Calculated properties

rhombohedral BiRbSe2 in R-3m, no. 166
functional: B3LYP
computed direct band gap: 2.521 eV

monoclinic CuYTe2 in Cm, no. 8
functional: PBEsol
highest phonon frequency at q = 0 for the cell used in the calculation: 184.4 cm⁻¹

tetragonal CdSiN2 in I-42d, no. 122
functional: r²SCAN
ΔE_f: -0.73 eV atom⁻¹

CdHg3STe3 in R3m
functional: PET-MAD-S 1.6 (machine-learned potential)
second-order elastic constant C44: 10.54 GPa
ν_H: 0.361
polycrystalline longitudinal sound velocity: 2.877 km/s
S-wave velocity of the polycrystalline material: 1.342 km/s
Θ_D (elastic): 140.3 K